With r2SCAN, we obtain for the Ti-Cr-Al compound Ti₇CrAl₂₄ [P4/mmm] a volume of 15.5 Å³/atom.
Calculations on NiPd2F6 [P21/c] with r²SCAN+U yield a density of 5.51 g/cm³ and an energy above competing phases of 13 meV/atom.
With r2SCAN, we obtain for iron aluminum silicide (FeAl₂Si₂) [C2/m] a largest atomic moment of 0.93 μB, a magnetisation of 0.00 T, a size of the spin polarisation at Fermi level of 0.00 % and a lead of parallel spins over the best other order of -11 meV per magnetic atom.
With r2SCAN, we obtain for the Mg-Co-Cu-Sn compound MgCoCuSn [F4̄3m] a largest atomic moment of 1.48 μB, a magnetisation of 0.00 T, a size of the spin polarisation at Fermi level of 0.00 % and a lead of parallel spins over the best other order of -32 meV per magnetic atom.
With r2SCAN, we obtain for Co3Si5 [P-3m1] a formation energy of -0.40 eV/atom.
With r2SCAN, we obtain for K₄BN₂Cl [Cmmm] (no spin) a formation energy of -0.91 eV/atom.
With r2SCAN, we obtain for Ca₄Y₄Mn₂Fe₂GaZr₃O₂₄ [Cc] a formation energy of -3.10 eV/atom.
With r²SCAN+U, we obtain for barium calcium lanthanum fluoride (BaCaLaF₇) [P2₁/c] (no spin) a formation energy of -4.32 eV/atom.
Calculations on YMnScGaO₆ [P31m] with HSE06 yield a calculated least direct gap of 2.72 eV.
With r2SCAN, we obtain for gold molybdenum oxide (Au₄MoO₄) [I4/mmm] a formation energy of -0.68 eV/atom.
With r2SCAN, we obtain for thorium hafnium tantalum antimonide (Th₂HfTaSb₂) [P4̄m2] a formation energy of -0.56 eV/atom.
Calculations on CuGaAl₂PN₅ [P1] with r2SCAN yield a shear modulus of 116 GPa and a Young's modulus of 292 GPa.
With r2SCAN, we obtain for titanium cobalt hydride (TiCoH₃) [Cmcm] a mean energy to give off all its H2 of 0.54 eV per molecule and a mass that it can give off as H2 of 2.75 %.
Calculations on bismuth ruthenate pyrochlore (double counting: following, bands: r2scan, kelvin: 600) with r²SCAN+DMFT at 600 K, paramagnetic yield a paramagnet's gap by DMFT of 0.0 eV, a paramagnet's largest lasting local moment along one axis by DMFT of 0.81 μB and a largest instantaneous local moment along one axis by DMFT of 1.72 μB.
With r²SCAN+U+rVV10, we obtain for Bi2VO4 [P-1] a formation energy of -1.71 eV/atom.
With r2SCAN, we obtain for scandium zirconium iron germanide (ScZrFe₃Ge) [P6₃mc] a net magnetic moment of 0.00 μB/atom.
Calculations on gadolinium magnesium oxide (Gd₂Mg₂O₅) [P2₁/m] with r2SCAN yield a calculated band gap of 4.15 eV.
Calculations on chromium tin selenide (Cr₂SnSe₅) [C2/m] with r²SCAN+rVV10 yield a formation energy of -0.67 eV/atom.
With r²SCAN+rVV10, we obtain for IrSiTe [P2₁/c] (no spin) a formation energy of -0.55 eV/atom.
With r²SCAN+rVV10, we obtain for terbium indium antimonide (TbInSb₂) [P3m1] a formation energy of -0.77 eV/atom.
With r2SCAN, we obtain for the (103) surface of hafnium titanium nitride (Hf₂TiN) [Immm] a work function of 3.74 eV.
Calculations on MgOs2O6 [P321] with HSE06 yield a formation energy of -1.34 eV/atom.
Calculations on MgMoCo [Imma] with r2SCAN yield a formation energy of 0.34 eV/atom.
With r²SCAN+rVV10, we obtain for Hg₄SiO₄ [P4₂/mmc] a density of 8.63 g/cm³, an energy above competing phases of 131 meV/atom and a cohesive energy of 3.25 eV/atom.